triclinic Ag1 F6 Ge1 [#2] | r2SCAN shifted to the HSE06 gap | index of refraction at 589 nm along a principal axis tilted 60° from b 1.49 | index of refraction at 589 nm along a principal axis tilted 34° from b 1.67 | principal index of refraction at λ = 589 nm with vibration direction 46° from c 1.69
tetragonal Fe1 Ni4 Pt4 [#139] | r2SCAN | ⟨q_Bader⟩(Fe) 0.81 e | ⟨q_Bader⟩(Ni) 0.28 e | ⟨q_Bader⟩(Pt) -0.48 e
tetragonal Mn2 Nb1 Pt9 [#123] | r2SCAN | shortest Mn–Pt bond length 2.74 Å | shortest Nb–Pt bond length 2.77 Å | NN Pt–Pt separation 2.77 Å
tetragonal Hf1 Ir2 Li2 Sn2 Ti1 [#115] | r2SCAN shifted to the HSE06 gap | refractive index perpendicular to the c axis at 589 nm 4.99 | refractive index along the c axis at 589 nm 4.79
tetragonal Ga4 Mg1 Rh2 [#136] | r2SCAN | λ at the reflectance dip 660 nm | dip reflectance 45 %
tetragonal I4 K3 Tl1 [#139] | r2SCAN+rVV10 | ab-plane effective electron mass 0.31 m_e | electron effective mass along c 1.8 m_e
cubic Al1 Mg3 Pd2 [#227] | r2SCAN | Pd quadrupolar coupling constant C_Q (absolute value) 102 MHz | highest zero-field quadrupole resonance frequency of the Pd nuclei 30.7 MHz | V_zz at the Al nucleus -1.71 ×10²¹ V/m² | quadrupole asymmetry parameter for aluminum 0.00 | Al quadrupolar coupling constant C_Q (absolute value) 6.04 MHz | highest zero-field quadrupole resonance frequency of the Al nuclei 1.81 MHz
trigonal Cr1 K1 O8 W2 [#164] | r2SCAN+U | spacing between the uppermost valence band and the next one of like spin 0.05 eV
cubic Ga1 Hf1 Mg1 Rh1 [#216] | r2SCAN | elastic stiffness constant C11 156 GPa | elastic stiffness constant C12 117 GPa | elastic stiffness constant C44 66.9 GPa
LiYMo3O8 [P3m1] | r2SCAN+U | energy above hull (E_hull) 83 meV/atom | mass density 5.31 g/cm³ [measured: density 5.72 g/cm³ (powder)]
tetragonal Ir4 Mg1 Zn2 Zr1 [#123] | r2SCAN | DOS at the Fermi level (SOC included) 0.34 per eV per atom | spin-orbit-corrected cohesive energy E_coh 4.97 eV atom⁻¹
orthorhombic Ga2 Ir1 Zr1 [#63] | r2SCAN | compression modulus 161 GPa
tetragonal As1 Mg1 Na1 [#129] | r2SCAN | Mg quadrupolar coupling constant C_Q (absolute value) 1.71 MHz | highest zero-field quadrupole resonance frequency of the Mg nuclei 0.514 MHz | V_zz at the As nucleus 0.66 ×10²¹ V/m² | quadrupole asymmetry parameter for arsenic 0.00 | As quadrupolar coupling constant C_Q (absolute value) 4.93 MHz | highest zero-field quadrupole resonance frequency of the As nuclei 2.46 MHz
Ti2WB6 [P6/mmm] | r2SCAN | ⟨q_Bader⟩(Ti) 1.51 e | ⟨q_Bader⟩(W) 1.13 e | ⟨q_Bader⟩(B) -0.69 e
Sn3PS4Cl3 [R3] | r2SCAN+rVV10 | density-of-states mass of conduction electrons 5.2 m_e | effective density of states in the conduction band at 300 K 2.9e+20 cm⁻³ | CB1–CB2 separation 0.35 eV | hole effective mass m_p* 0.87 m_e | m_dh* 5.2 m_e | N_v at 300 K 2.9e+20 cm⁻³
orthorhombic Au5 Ca6 Zn1 [#71] | r2SCAN | ⟨q_Bader⟩(Ca) 1.37 e | ⟨q_Bader⟩(Au) -1.46 e | ⟨q_Bader⟩(Zn) -0.91 e